Calculated properties

## AuCa2Sn (space group Amm2, no. 38)
r2SCAN meta-GGA results
formation enthalpy: -0.75 eV atom⁻¹

## Nb4Pt3Rh (space group C2/m, no. 12)
r2SCAN meta-GGA results
mean Nb Bader volume: 13.3 Å³
mean Rh Bader volume: 17.0 Å³
mean Pt Bader volume: 19.3 Å³

## As2AuLa (space group P4/nmm, no. 129)
r2SCAN meta-GGA results
volume per atom: 22.5 Å³ per atom

## Au9In2La (space group R-3m, no. 166)
r2SCAN meta-GGA results
D(EF) with spin-orbit interaction: 0.41 per eV per atom

## Cu2NiO4 (space group I41/a, no. 88)
r2SCAN+U results
n-type DOS effective mass: 8.6 m₀
Nc at room temperature: 6.3e+20 cm^-3
energy separation to the next conduction band of the same spin: 0.33 eV
effective mass of a hole (m*h): 7.1 m₀
effective hole mass for density of states calculations: 11 m₀
valence-band effective DOS at room temperature: 9.4e+20 cm^-3

## Rh2O3(II)-type ferric oxide
r2SCAN+U results
mean Bader charge on iron atoms: 1.91 e
mean Bader charge on oxygen atoms: -1.27 e

## BaSe2Te (space group Pm, no. 6)
HSE06 hybrid DFT results
calculated band-gap energy (incl. SOC): 0.00 eV

## B5CuLuO10 (space group Ibam, no. 72)
r2SCAN meta-GGA results
net spin moment: 0.06 μB per atom

## Au3Ga2Pd2 (space group C2/m, no. 12)
r2SCAN meta-GGA results
average interband dielectric loss factor ε″ over the 800–2500 nm band: 30

## HfZrPd4Ga2 (space group P-6m2)
r2SCAN meta-GGA results
n(Hf 5d) per atom summed over filled states: 2.7
occupied Hf 5d band center relative to the Fermi level: -2.65 eV
n(Zr 4d) per atom summed over filled states: 2.8
occupied Zr 4d band center relative to the Fermi level: -2.42 eV
n(Pd 4d) per atom summed over filled states: 9.2
occupied Pd 4d band center relative to the Fermi level: -3.78 eV

## Ag2AlMgSe4 (space group I-4, no. 82)
r2SCAN+rVV10 results
absorptive part of the interband relative permittivity at 3 eV: 0.93
absorptive part of the interband relative permittivity at 5 eV: 6.7

## FeBe4Al (space group F-43m)
r2SCAN meta-GGA results
n(Fe 3d) per atom summed over filled states: 6.8
occupied Fe 3d band center relative to the Fermi level: -1.93 eV
n(Al 3p) per atom summed over filled states: 1.8
occupied Al 3p band center relative to the Fermi level: -4.53 eV

## Ge3Hf3Zr2 (space group P63/mcm, no. 193)
r2SCAN meta-GGA results
volume per atom: 19.3 Å³ per atom

## BaNbF7 (space group P21/m)
r2SCAN meta-GGA results
average electron effective mass: 21.00 m₀

## Co2SiZn (space group Fm-3m, no. 225)
r2SCAN meta-GGA results
d ln M/d ln V: 2.76
incompressibility K: 211 GPa

## Br3CsRb2 (space group Immm, no. 71)
r2SCAN+rVV10 results
me*[100]: 0.38 m₀
effective electron mass in the b direction: 0.39 m₀
effective electron mass in the c direction: 0.39 m₀

## CrMnO6Y2 (space group P21/c, no. 14)
r2SCAN+U results
mean Bader charge on yttrium atoms: 2.24 e
mean Bader charge on manganese atoms: 1.80 e
mean Bader charge on chromium atoms: 1.85 e
mean Bader charge on oxygen atoms: -1.35 e

## InNTi2Zr (space group P4/mmm, no. 123)
r2SCAN meta-GGA results
volume per atom: 16.0 Å³ per atom

## AuTi2Zn6 (space group Cmmm, no. 65)
r2SCAN meta-GGA results
EFG tensor eigenvalue Vzz for Ti: 3.02 ×10²¹ V/m²
Ti-site field-gradient asymmetry parameter: 0.68
magnitude of the Ti quadrupole coupling constant: 18.1 MHz
Ti NQR frequency ν_NQR (highest line): 3.68 MHz

## Au2CuZn6 (space group Immm, no. 71)
r2SCAN meta-GGA results
intraband plasma frequency: 7.41 eV
root-mean-square Fermi velocity: 10.4 ×10⁵ m/s
product of resistivity and mean free path: 10.0 ×10⁻¹⁶ Ω m²
lowest free-carrier plasma energy: 6.70 eV
max. plasma freq.: 7.80 eV
ρλ along the most favorable axis: 9.40 ×10⁻¹⁶ Ω m²

## tin(II) metaphosphate (SnP2O6) (space group C2/c, no. 15)
r2SCAN meta-GGA results
calculated band gap Eg: 3.54 eV

## BaAg2TiO4 (space group I222)
r2SCAN meta-GGA results
magnitude of the O quadrupole coupling constant: 2.56 MHz
O NQR frequency ν_NQR (highest line): 0.758 MHz

## K3O8TmV2 (space group P-3m1, no. 164)
r2SCAN meta-GGA results
splitting of the top two valence bands: 0.00 eV

## GeRuSc2 (space group P4/mmm, no. 123)
r2SCAN meta-GGA results
n(Ge 4p) per atom summed over filled states: 3.1
occupied Ge 4p band center relative to the Fermi level: -3.08 eV